compound	space group	system	functional	remark	axial ⁴⁷Ti hyperfine coupling b (A∥ = a + 2b) [MHz]
rutile TiO2	P42/mnm	vacancy of O, charge 0, spin 1, about C1 symmetry, nucleus: Ti with 6 O at 1.98 to 2.05 Å, 5.45 Å from the atom with the most spin	PBEsol on HSE06 geometries	hardly checked against measurements for such a metal; the orbital term is left out, and may be large	3.38